Crystal & Case & Functional & Remark & Result \\
\hline
gaseous AlMe(acac)⁻ & triplet, anion of: (acetylacetonato)(methyl)aluminium & r2SCAN-D4//ωB97X-D3(BJ) & the singlet is spin-contaminated, so the true gap is probably about twice this; a ground state's spin is unsure & E$_{el}$(S = 0) − E$_{el}$(S = 1) 0.03 eV \\
w-ZnO:Be with Be at 4.17% of cation sites & fully relaxed, single Zn$_{46}$Be$_2$O$_{48}$ SQS & DFT (PBEsol) & the same calculation in r2SCAN+rVV10 missed its lab check & ε∞ (E ⊥ c) 5.03; ε∞ (E ∥ c) 5.10 \\